DFT results

1. AgHC$_2$O$_2$ in P2$_1$/c: r2SCAN+rVV10 mass per unit volume 4.26 g/cm3, energy above the convex hull of competing phases 265 meV per atom, atomization energy per atom 4.96 eV atom⁻¹
2. KInTe$_2$ in I4/mcm: hybrid DFT (HSE06) net magnetic moment μ 0.00 μB/atom
3. Zn4TeSe3 in I-42m, (110) surface: r2SCAN+rVV10 surface energy σ 0.51 J m-2
4. V$_2$AlN in P6$_3$/mmc: r2SCAN+rVV10 largest atomic magnetic moment 0.69 μ_B, net magnetization 0.00 T, absolute spin polarisation at the Fermi level 0.00 %, ferromagnetic stabilization energy relative to the lowest competing magnetic order -11 meV per magnetic atom
5. In7AlSb8 in F-43m: HSE06 with spin-orbit coupling where it matters, at 300 K hole density-of-states effective mass (HSE06) 0.53 m_0
6. Mn$_{13}$Ge$_2$ in P$\bar{1}$: DFT (r2SCAN) G-modulus 42 GPa, Young's modulus (Y) 107 GPa
7. TaP$_2$ in C2/m: DFT (r2SCAN) computed E$_g$ 0.00 eV
8. KGe$_3$As$_3$ in Pnma: DD-r2SCANH with spin-orbit coupling computed E$_g$ 1.71 eV